[optPBE-vdW] Al1 N1 Ti2 in #160: density of states N(E) averaged over approximately E_F ± 0.4 eV = 0.467 states/eV per atom